At the r²SCAN level, ordered Ba$_2$Si$_{0.5}$Ge$_{0.5}$Te$_4$ (space group Pm) shows an average distance from Si to its 4 nearest neighbors of 2.513 Å and an average distance from Ge to its 4 nearest neighbors of 2.580 Å.